Computed values

| crystal | system | theory | lattice constant a [Å] | lattice constant b [Å] | mean distance to the nearest neighbour [Å] | height between the outermost atoms [Å] |
|---|---|---|---|---|---|---|
| CaSi | (001)-cut slab, film thickness ~10 Å | PBEsol | 4.473 | 10.65 | 2.724 | 8.172 |